Computed values

Ni2Cu6Au (R-3m, no. 166) was studied in DFT (r2SCAN), where its mean imaginary dielectric constant ε₂ due to interband transitions at wavelengths of 800 to 2500 nm equals 36.
LaY3Ag4 (P4/mmm) was studied in DFT (r2SCAN), where its bulk modulus B equals 67 GPa.
Y6Pt2N (P21/c, no. 14) was studied in DFT (r2SCAN), where its Y–N nearest-neighbor distance equals 2.41 Å and its Y–Pt nearest-neighbor distance equals 2.82 Å.
Within hybrid DFT (HSE06), K2EuGeSe5 (P21/c, no. 14) is found to have a calculated minimum direct band gap of 1.66 eV. Measurements on it find a band gap of 1.84 eV (monoclinic).